Computed values

formula & symmetry & theory & heat of formation [eV atom⁻¹] & measured \\
\hline
Pd2ZnSiO5 & P2221 & r2SCAN meta-GGA & -1.59 & - \\
ZnLi2F4 & Fd-3m & r2SCAN+U & -2.91 & - \\
cubic aluminum monophosphide & - & LAK & -0.77 & formation enthalpy = -164.4 kJ/mol (zincblende, 298.15 K) \\
Zn3GeO5 & P-1 & r2SCAN meta-GGA & -1.68 & - \\
NaInSnO4 & P4122 & HSE06 hybrid DFT & -1.69 & - \\
AuZnF3 & Pmmm & r2SCAN meta-GGA & -1.73 & - \\
Ni3NbSe5 & P-3 & r2SCAN+rVV10 & -0.55 & - \\
Sn2Se7 & P-31m & r2SCAN+rVV10 & -0.23 & - \\
VCrBO5 & C2/c & r2SCAN meta-GGA & -2.48 & - \\
W2TaGe & C2/m & r2SCAN meta-GGA & -0.12 & - \\
SnHf2O6 & P21/c & r2SCAN+rVV10 & -3.19 & - \\
FeSc & R-3m & r2SCAN meta-GGA & -0.08 & - \\
ScCo2Pt & P4mm & r2SCAN meta-GGA & -0.55 & - \\
Ag4Se & Cmcm & r2SCAN+rVV10 & -0.01 & - \\
Cr2GeO5 & P21/c & r2SCAN+U & -2.20 & - \\
Ir3B & R-3c & r2SCAN meta-GGA & 0.12 & - \\
CoFe3La2Ge4 & C222 & DFT (PBEsol) & -0.54 & - \\
Al2Fe4GeSi & P4/mmm & r2SCAN meta-GGA & -0.10 & - \\
WTa2O7 & P-1 & r2SCAN+rVV10 & -2.78 & - \\
FeMn3Ti2 & R-3m & r2SCAN meta-GGA & -0.10 & - \\
Ga3ZnAuPt & P4/nmm & r2SCAN meta-GGA & -0.41 & - \\
MnMoO4 & P-421m & r2SCAN+U & -2.02 & MnMoO4 (C2/m): formation enthalpy = -284.8 kcal/mol, or -2.058 eV/atom (298 K, solution calorimetry) \\
InCu5Te4 & P1 & r2SCAN meta-GGA & -0.13 & - \\
AgIr & P2/m & r2SCAN meta-GGA & 0.04 & - \\
Ir2CoS5 & Pmn21 & r2SCAN+rVV10 & -0.48 & - \\
Be3P4 & C2221 & r2SCAN+rVV10 & -0.31 & - \\
Mn2MgCSb & P4/mmm & r2SCAN meta-GGA & -0.09 & - \\
Zn5N3 & P-31m & r2SCAN meta-GGA & 0.01 & - \\
RuMoHf & P2/m & r2SCAN meta-GGA & -0.42 & - \\
AlSiSe3 & P-31m & r2SCAN+rVV10 & -0.72 & - \\
Cu2PdSb2 & P1 & r2SCAN+rVV10 & -0.16 & - \\
TcSrAs2 & Imm2 & r2SCAN meta-GGA & -0.72 & - \\